Computed values

indium gallium arsenide (InGa6As7) (R3) / r2SCAN+SOC (remark: doubtful: it includes the strain energy of another functional's geometry) / formation enthalpy: -0.44 eV per atom
vanadium chromium gallium oxide (VCr2GaO6) (R3) / DFT-r2SCAN (remark: not the ground state) / formation enthalpy: -2.38 eV per atom
Na2HgGeS4 (I-42m) / PET-OMAD-S+D3(BJ) (machine-learned potential) / formation enthalpy: -0.72 eV per atom
tin zirconium titanium oxide (SnZrTi2O8) (P422) / DFT-r2SCAN / formation enthalpy: -2.99 eV per atom